Simulation summary

reaction of the HF2⁻ anion with SiF3–OSi(OH)3 (model compound for SiO2) that cleaves the Si–O linkage in water, 1 M etchant, 6 more waters treated explicitly, associative channel / ωB97M-V/C-PCM//B3LYP-D4 (remark: this method missed its lab check) / ΔG of the reactant complex vs. separated reactants (25 °C): 13.0 kJ/mol / Gibbs free energy change at 25 °C from the separated reactants to transition state 1 (Si-F bond-forming step): 17.5 kJ/mol / Gibbs energy change from the separated reactants to the first intermediate (adduct) at 25 °C: -25.4 kJ/mol / ΔG(separated reactants → TS2) for Si–F bond formation with transfer of H at 25 °C: 0.7 kJ/mol / G(INT2, adduct) − G(separated reactants) at 25 °C: -30.6 kJ/mol / Gibbs free energy of the third intermediate (adduct) relative to the separated reactants at 25 °C: -44.4 kJ/mol
cubic OsAl (Pm-3m), freestanding 1.06 nm (110) film, 5-atomic-layer film with current flowing along [001] at 300 K / r²SCAN (remark: not checked against measurements) / ballistic Landauer conductance per unit width at μ − EF = -0.2 eV: 15.3 G₀/nm / ballistic Landauer conductance per unit width at μ − EF = -0.1 eV: 15.3 G₀/nm / ballistic Landauer conductance per unit width at μ − EF = +0.1 eV: 14.7 G₀/nm / ballistic Landauer conductance per unit width at μ − EF = +0.2 eV: 13.7 G₀/nm
amorphous 2:1:2 indium-gallium-zinc oxide, O atom (bonded to 1 In and 3 Zn; 2.88 Å from the defect) at interstitial H (charge +1; as a hydroxyl; nearest metals Zn at 2.5 Å, Ga at 2.5 Å, Zn at 2.5 Å, In at 2.7 Å and In at 2.7 Å) / LAK on r2SCAN geometries (remark: such values missed their lab check; a learned potential made the glass; includes a lasting rearrangement of the glass) / ¹⁷O NMR quadrupolar coupling parameter C_Q: -2.19 MHz
4H-SiC, B-on-C substitution neighboring a Si vacancy defect, at the h site of Si and the k site of C, spin moment 2 μB in charge state -1 and 1 μB in charge state -2 / DD-r2SCAN (remark: the same atoms are lower as another defect; such values missed their lab check) / relaxation energy in charge state -1, from the equilibrium geometry of charge state -2: 0.36 eV / Huang–Rhys factor on the q = -1 potential energy surface, starting from the q = -2 structure: 5.6 / accepting-mode phonon energy ħΩ for charge state -1, along the -1/-2 configuration coordinate: 56 meV / relaxation energy in charge state -2, from the equilibrium geometry of charge state -1: 0.37 eV / Huang–Rhys factor on the q = -2 potential energy surface, starting from the q = -1 structure: 5.5 / accepting-mode phonon energy ħΩ for charge state -2, along the -1/-2 configuration coordinate: 59 meV
Sn substituting for one Ti atom at a depth of 5.1 Å in Si/Ti-terminated Ti5Si3(0001) / RPBE on rescaled rev-vdW-DF2 geometries (remark: the same calculation in rev-vdW-DF2 missed its lab check on pure metals) / formation energy of substitutional Sn on the Ti site (relative to bulk solid α-Sn and Ti): 2.17 eV
A-La2O3, Zr-on-La substitution, charge 0, spin 1/2, about Cs symmetry, nucleus: La with 7 O at 2.34 to 2.77 Å, 6.4 Å from the atom with the most spin, mean of 2 alike / DD-PBE0 on HSE06 geometries (remark: hardly checked against measurements for such a metal; this charge is never the stable one; the isotropic part lacks core polarization) / A_iso(¹³⁹La): 12.4 MHz / anisotropic HF constant b of ¹³⁹La (defined by A∥ = a + 2b): -0.23 MHz
cubic ZrN (Fm-3m), randomly distributed substitutional Si on Zr sites, c = 5.8/100 per lattice site, or 12% relative to Zr sites only / LDA on PBEsol geometries / g(EF), electronic density of states per atom at the Fermi level: 0.32 states/(eV atom)
breakdown of CHNC already adsorbed on Al/Ru-terminated RuAl(110) into CH* and CN* / RPBE//rev-vdW-DF2 / ETS − EIS, with the adsorbed reactant as initial state: 0.48 eV
the reaction MoCp(CO)2(NO)* → Mo(cyclo[CCHCHCHCH])(CO)2(NO)* + H* on Mo(110) precovered with 9.1 CO per nm², 1.75 nm² cell / harmonic transition-state theory on optB88-vdW//rev-vdW-DF2 (remark: the same calculation in rev-vdW-DF2 missed its lab check on clean surfaces' barriers; an adsorbed state may be short-lived; the barrier may be too high, as the path starts above the reactants' lowest state; the layer rearranges into a higher form than its reference, and a lower one may exist; may be too fast, as any rise to the separated fragments isn't counted) / log10(kf/s⁻¹) at 200 °C: -17.2 / log10(kf/s⁻¹) at 300 °C: -12.0 / log10(kf/s⁻¹) at 400 °C: -8.3
bare Rh(111), band of the Si-H stretch of SiH bonded to three Rh (one mode per cell) at the reacting site before the step SiH3* → SiH2* + H* (earlier: SiH4 dissociates at its bond to H), 1.0 nm² cell / rev-vdW-DF2 (remark: not checked against measurements; two H had left the Si atom beforehand, which the equation doesn't show) / integrated IR absorption intensity per cell, polarised along the surface normal: 35 km/mol
aqueous cleavage of the Si-O bond of Si(OH)2F-OH by HF2⁻ with NH4⁺, extra explicit H2O: 3, etchant: 1 mol/L, preassociated, mechanism: associative / ωB97M-V/SMD//B3LYP-D4 (remark: this method missed its lab check) / ΔE‡_elec(gas) contribution to ΔG‡ (25 °C): -26.3 kJ/mol / continuum solvation term of the activation Gibbs energy ΔG‡ at 25 °C: -8.9 kJ/mol / vibrational zero-point term in the activation Gibbs energy at T = 25 °C: 12.1 kJ/mol / thermal contribution to the activation enthalpy (excluding zero-point energy) at 25 °C: -2.2 kJ/mol / entropic component of the activation free energy (−TΔS, 25 °C): 54.8 kJ/mol
reaction SiH2I2* → SiHI2* + H* on Si-terminated CoSi2(111) precovered with 2.7 Me-amd per nm², 1.49 nm² cell, Me-amd: N,N'-dimethylacetamidinate / RPBE//rev-vdW-DF2 (remark: the layer has a lower arrangement that the search missed; the barrier may be too low, as DFT didn't follow the whole path) / transition-state energy referenced to the vapor-phase reactant: 1.53 eV